Computed values

[transition-state theory on optB88-vdW//r²SCAN+rVV10] bare W(110), reaction MoOCl4 → MoOCl3* + Cl* at a full inhibitor layer of butanal (bound by butanal → C4H7O* + ½ H2; 4.0 per nm²), 1.48 nm² cell, gas at 10 Pa (remark: not checked against measurements; from a constrained structure, not a true saddle; the adsorbed precursor is ionized, so this holds only at about one per cell; the inhibitors move aside, over an unknown barrier; the top may be a constrained point on the way into the layer; with estimated vibrations): log10 of the first-order rate constant for reaction of the adsorbed species, in s⁻¹, at 400 °C = 9.9
[transition-state theory on HSE06-D3(BJ)//r²SCAN+rVV10] amorphous Si₃N₄ functionalized with fluorine at 4.3 atoms/nm² and NH at 4.3 groups/nm², reaction Mo(CO)6 → MoC6O6* (in which the surface's Si-N bond parts), in-plane cell area 1.16 nm², pressure of the gas 10 Pa (remark: r2SCAN+rVV10 missed its lab check on sticking probabilities; its edge-sharing tetrahedra may be unusually reactive; one patch of a glass that a learned potential made; the slab has a lower form; with estimated vibrations): log10 of the first-order rate constant for reaction of the adsorbed species, in s⁻¹, at 250 °C = -6.6
[transition-state theory on optB88-vdW//r²SCAN+rVV10] amorphous Al₂O₃ with 7.2 OH/nm², reaction O-H* + MoCp2H2 → O-MoH2(C5H5)* + CpH (MoCp2H2 = bis(cyclopentadienyl)dihydridomolybdenum) at a full inhibitor layer of (dimethylamino)trimethylsilane (bound by SiMe3(NMe2) + H* → SiC3H9* + C2H7N; 2.7 per nm²), in-plane cell area 1.11 nm², pressure of the gas 10 Pa (remark: not checked against measurements; from a constrained structure, not a true saddle; one patch of a glass that a learned potential made; the slab has a lower form; with estimated vibrations): log10 of the first-order rate constant for reaction of the adsorbed species, in s⁻¹, at 250 °C = -28.4
[transition-state theory on ωB97M-V//r²SCAN+rVV10] amorphous SiO₂ with 4.1 OH/nm², reaction O-H* + Ru(dmbd)(CO)3 → O-Ru(CO)3(dmbd·H)* (Ru(dmbd)(CO)3 = tricarbonyl(2,3-dimethylbutadiene)ruthenium) at a full inhibitor layer of butylphosphonic acid (bound by BuPO3H2 + OH* → PC4H10O3* + H2O; 3.4 per nm²), less one molecule per cell,, in-plane cell area 1.45 nm², pressure of the gas 10 Pa (remark: not checked against measurements; an unconfirmed saddle; one patch of a glass that a learned potential made; the slab has a lower form; with estimated vibrations): log10 of the first-order rate constant for reaction of the adsorbed species, in s⁻¹, at 250 °C = -4.2